Computed values

We ran MS1 on a sheet of CaPb2Br6 (C2/m) (1 layer) (remark: doubtful: it includes the strain energy of another functional's geometry) and found that its ΔE_f is -1.38 eV/atom. We ran DFT-r2SCAN on AsBeMgP3Si2 (#1) and found that its ΔE_f is -0.40 eV/atom. When AsBaHMg (#129) is calculated with DFT-r2SCAN, the ΔE_f is -1.00 eV/atom. We ran DFT-PBEsol on Pd3Te2 (#155) and found that its ΔE_f is -0.39 eV/atom. When BaYLiSe3 (P21/m) is calculated with DFT-PBEsol, the ΔE_f is -1.84 eV/atom. When Mg6NSi2 (#225) is calculated with r2SCAN+rVV10 (remark: doubtful: it includes the strain energy of another functional's geometry), the ΔE_f is -0.31 eV/atom. We ran SevenNet-l3i5 (machine-learned potential) on Hf8Ti4Os3Ru (I4/mmm) and found that its ΔE_f is -0.37 eV/atom. We ran DFT-HSE06 on ordered Ba0.5Sr0.25Ca0.25 (#99) (remark: doubtful: it includes the strain energy of another functional's geometry) and found that its ΔE_f is 0.02 eV/atom. We ran rVV10 on TaMo2ReSe8 (Pmm2) and found that its ΔE_f is -0.50 eV/atom. We ran DFT-PBEsol on Hf6In2N (#164) and found that its ΔE_f is -0.59 eV/atom. When Co2Si2Y (#139) is calculated with DFT-PBEsol, the ΔE_f is -0.90 eV/atom. When GeHf4N2P (#187) is calculated with DFT-PBEsol, the ΔE_f is -1.39 eV/atom.